First-principles data

[r²SCAN on r²SCAN+rVV10 geometries] freestanding (-111)-oriented monoclinic HfO2 (P21/c) thin film with a thickness of 5 cation layers, surface loading of 3 H2O for every 44 Å² of each face (remark: not checked against measurements; sensitive to the arrangement of H): absolute difference in E_vac between the top and bottom surfaces = 0.00 eV